| crystal | space group | system | theory | remark | result |
|---|---|---|---|---|---|
| diamond cubic Si | No. 227 | substitutional Co, total magnetic moment 2 μB for q = -1 and 3 μB for q = -2 | HSE06 hybrid DFT | such energies were too low in their lab check | vertical PL energy, conduction band electron captured by the defect at q = -1 0.11 eV; vertical absorption energy for exciting an electron from the defect at charge -2 to the conduction band 0.34 eV; E_em^vert (h⁺ capture, initial q = -2) 0.80 eV; vertical absorption energy for exciting a valence band electron to the defect at charge -1 1.04 eV |
| monoclinic HfO2 | No. 14 | Ru replacing Hf, total magnetic moment 3 μB for q = +1 and 2 μB for q = 0 | DD-r2SCAN | such values missed their lab check | vertical PL energy, conduction band electron captured by the defect at q = +1 3.51 eV; vertical absorption energy for exciting an electron from the defect at charge 0 to the conduction band 5.18 eV |
| β-Ga2O3 | - | missing Ga atom, Ga sublattice position coordinated by 4 O atoms, mean separation 1.84 Å, total spin magnetization 2 μB (charge state -1), 1 μB (charge state -2), metastable state of the -2 defect | HSE06 hybrid DFT | one charge is never the lowest (negative U); the host also self-traps holes; such energies were too low in their lab check | E_em^vert (h⁺ capture, initial q = -2) 0.97 eV; vertical absorption energy for exciting a valence band electron to the defect at charge -1 3.46 eV |
| 4H-SiC | - | interstitial Rh, net magnetization 2 μB (q = +1), 1 μB (q = 0), metastable geometry for q = 0 | HISS | the spin is unsure; such values missed their lab check | vertical PL energy, conduction band electron captured by the defect at q = +1 0.54 eV; vertical absorption energy for exciting an electron from the defect at charge 0 to the conduction band 2.87 eV; E_em^vert (h⁺ capture, initial q = 0) 0.81 eV; vertical absorption energy for exciting a valence band electron to the defect at charge +1 3.14 eV |
| quartz (SiO2) | No. 154 | C replacing O, total magnetic moment 0 μB for q = +2 and 1 μB for q = +1 | HISS | one charge is never the lowest (negative U); such values missed their lab check | vertical PL energy, conduction band electron captured by the defect at q = +2 4.51 eV; vertical absorption energy for exciting an electron from the defect at charge +1 to the conduction band 7.77 eV; E_em^vert (h⁺ capture, initial q = +1) 1.20 eV; vertical absorption energy for exciting a valence band electron to the defect at charge +2 4.47 eV |
| beta-Si3N4 | No. 176 | Sb replacing Si, net magnetization 1 μB (q = 0), 0 μB (q = -1), metastable geometry for q = 0 | r2SCAN meta-GGA | it has rearranged away from the named sites; one charge is never the lowest (negative U); such energies were too low in their lab check | vertical PL energy, conduction band electron captured by the defect at q = 0 2.93 eV; vertical absorption energy for exciting an electron from the defect at charge -1 to the conduction band 4.58 eV; E_em^vert (h⁺ capture, initial q = -1) 0.41 eV; vertical absorption energy for exciting a valence band electron to the defect at charge 0 2.05 eV |
| monoclinic ZrO2 | No. 14 | Rh replacing Zr, total magnetic moment 2 μB for q = +1 and 1 μB for q = 0 | DD-r2SCAN | such values missed their lab check | vertical PL energy, conduction band electron captured by the defect at q = +1 3.75 eV; vertical absorption energy for exciting an electron from the defect at charge 0 to the conduction band 5.45 eV |